With PET-OMAD-S (machine-learned potential), we obtain for the (112̄0) facet of GaAl₂N₃ (gallium aluminum nitride) (P3̄m1) (8.7 Å film) an E_surf of 2.75 J/m^2.

Calculations on the (100) facet of Nb-W-Mo compound NbWMo (Fmm2) (4.8 Å film) with DFT (PBE) (remark: doubtful: it includes the strain energy of another functional's geometry) yield an E_surf of 3.42 J/m^2.

With DFT (PBEsol), we obtain for the (10-10) surface of wurtzite CuCl (P63mc) (9.7 Å film) an E_surf of -0.09 J/m^2.

With DFT (PBE), we obtain for the (001) surface of FeSi-type RuSi (P213) (7.0 Å film) (remark: doubtful: it includes the strain energy of another functional's geometry) an E_surf of 2.23 J/m^2.

With DFT (PBE), we obtain for the L10 NiCu (110) surface (10.5 Å film) an E_surf of 2.17 J/m^2.

With SevenNet-l3i5 (machine-learned potential), we obtain for the (010) facet of Co-Ag-Cu compound CoAgCu₃ (Imm2) (7.2 Å film) an E_surf of 1.45 J/m^2.

Calculations on the ordered Ga₀.₇₅Al₀.₂₅N (010) surface (Cm) (7.9 Å film) with DFT (r2SCAN) (remark: doubtful: it includes the strain energy of another functional's geometry) yield an E_surf of 2.10 J/m^2.

Calculations on the Hf₂CH (101̄0) surface (R3̄m) (4.7 Å film) with DFT (PBEsol) yield an E_surf of 2.44 J/m^2.

With MACE-MPA-0 (machine-learned potential), we obtain for the (100) facet of ZrPtGe₂ (zirconium platinum germanide) (Pmn2₁) (6.2 Å film) an E_surf of 1.21 J/m^2.

Calculations on the (110) facet of cobalt metal (Co) (Fm3̄m) (5.0 Å film) with DFT (r2SCAN) (remark: doubtful: it includes the strain energy of another functional's geometry) yield an E_surf of 2.72 J/m^2. In the lab, Co (Fm-3m) shows a mean surface energy of 2.282 J/m² (high temperature, near melting point).

With DFT (PBE), we obtain for the (100) facet of Zn₂CdS₃ (zinc cadmium sulfide) (Cmc2₁) (5.9 Å film) an E_surf of 0.36 J/m^2.

With PET-OMAD-S (machine-learned potential), we obtain for the rock-salt titanium(III) nitride (110) surface (Fm3̄m) (5.9 Å film) an E_surf of 3.10 J/m^2.

With SevenNet-0 (machine-learned potential), we obtain for the antifluorite dimagnesium stannide (111) surface (Fm3̄m) (15.7 Å film) an E_surf of 0.49 J/m^2.

Calculations on the ordered PtGe₀.₅Si₀.₅ (010) surface (Pmc2₁) (6.1 Å film) with PET-OMat-S (machine-learned potential) yield an E_surf of 1.44 J/m^2.

With PET-OMAD-S (machine-learned potential), we obtain for the (001) surface of C49 TiSi2 (Cmcm) (7.2 Å film) an E_surf of 1.86 J/m^2.

With DFT (PBE), we obtain for the (001) facet of PdNiSi₂ (palladium nickel silicide) (P2₁) (9.3 Å film) (remark: doubtful: it includes the strain energy of another functional's geometry) an E_surf of 0.63 J/m^2.

With MACE-MPA-0 (machine-learned potential), we obtain for the anatase-type zirconium(IV) oxide (001) surface (13.5 Å film) an E_surf of 1.08 J/m^2. Experiment gives ZrO2 (monoclinic, P21/c) a mean surface energy of 3.4 J/m² (surface enthalpy, anhydrous surface, averaged over facets, calorimetry on nanoparticles).

Calculations on the (010) surface of Al2Ga2P2AsSb (Cm) (6.0 Å film) with DFT (PBEsol) yield an E_surf of 0.77 J/m^2.

With DFT (PBE), we obtain for the ordered AlP₀.₅As₀.₅ (100) surface (P4̄m2) (6.0 Å film) an E_surf of 0.85 J/m^2.

Calculations on the (100) surface of HfTiCSi (Pmn21) (4.6 Å film) with SevenNet-0 (machine-learned potential) yield an E_surf of 2.21 J/m^2.

With DFT (PBEsol), we obtain for the wurtzite zinc monoxide (101̄0) surface (5.6 Å film) an E_surf of 0.93 J/m^2.

With DFT (PBE), we obtain for the (110) facet of elemental lithium (Li) (Im3̄m) (9.7 Å film) an E_surf of 0.49 J/m^2.

With MACE-MPA-0 (machine-learned potential), we obtain for the (100) facet of yttrium orthotantalate (YTaO₄) (P2₁) (15.3 Å film) an E_surf of 0.94 J/m^2.

Calculations on the (110) facet of Ni-Cu compound NiCu₂ (Fm3̄m) (7.5 Å film) with SevenNet-l3i5 (machine-learned potential) yield an E_surf of 1.23 J/m^2.